DFT results

| crystal | case | theory | remark | formation energy of the 0 charge state from the as-built neutral site [eV] |
|---|---|---|---|---|
| a regular Si atom (as a self-trapping site) near the interface of HfO2/nitrided SiO2 on Si(001) | 2.3 Å into the amorphous SiO2 from interface 1, the upper (001) face of Si against SiO2, at a site bonded to 4 O, Fermi level at the VBM of Si | HSE06 | one site in one model; not checked against measurements | 0.00 |